BaSrIn6 in Pmm2; DFT-r2SCAN; width of the photon-energy range with hyperbolic dispersion: 0.16 eV; average imaginary part of the interband relative permittivity (800–2500 nm): 36
Pd4LaAs2 in P4_2/mnm; DFT-r2SCAN; width of the photon-energy range with hyperbolic dispersion: 0.00 eV; average imaginary part of the interband relative permittivity (800–2500 nm): 31
AlZr5 in P4/mmm; DFT-r2SCAN; width of the photon-energy range with hyperbolic dispersion: 0.00 eV; average imaginary part of the interband relative permittivity (800–2500 nm): 44
Pt3Rh8 in C2/m; DFT-r2SCAN; width of the photon-energy range with hyperbolic dispersion: 0.00 eV; average imaginary part of the interband relative permittivity (800–2500 nm): 62
Pd2PtSn2 in Cmc21; DFT-r2SCAN; width of the photon-energy range with hyperbolic dispersion: 0.00 eV; average imaginary part of the interband relative permittivity (800–2500 nm): 28
Sr3Ir2Ga3 in Cmcm; DFT-r2SCAN; width of the photon-energy range with hyperbolic dispersion: 0.00 eV; average imaginary part of the interband relative permittivity (800–2500 nm): 33
SnPbY in Cmcm; DFT-r2SCAN; width of the photon-energy range with hyperbolic dispersion: 0.00 eV; average imaginary part of the interband relative permittivity (800–2500 nm): 39
Zn3Cu2NiSc3 in P-62m; DFT-r2SCAN; width of the photon-energy range with hyperbolic dispersion: 0.00 eV; average imaginary part of the interband relative permittivity (800–2500 nm): 35